Simulation summary

KAg2TaS4 (I-42m) / DFT-LDA / electron effective mass 0.55 mₑ
trigonal Nb$_2$O$_3$Se (No. 156), +3% (0001) biaxial strain, out-of-plane dimension fixed / DFT-LDA / density of states within about 0.2 eV of the Fermi energy 0.986 states/eV per atom
InGaPAs (Pm), -3% biaxial strain in the (100) plane / DFT (PBEsol) / average volume per atom 22.9 Å^3/atom
rhombohedral Cd$_5$SSe$_2$Te$_2$ (No. 160), uniaxial strain ∥ [0001]: +1%, transverse dimensions constant / SevenNet-0 (machine-learned potential) / E$_{strain}$ 0.638 meV per atom / axial stress under uniaxial loading (tensile positive) 0.644 GPa